First-principles data

low-density amorphous InGaZnO₄ (4.75 g/cm³), O atom (bonded to 3 In; 3.08 Å from the defect) at an O vacancy (charge 0; the missing O was bonded to 3 In; nearest metals In at 1.8 Å, In at 1.9 Å, In at 2.3 Å, Ga at 3.2 Å and Zn at 3.6 Å) by r2SCAN meta-GGA (remark: such values missed their lab check; a learned potential made the glass) → C_Q(¹⁷O) 5.92 MHz, quadrupolar asymmetry 0.09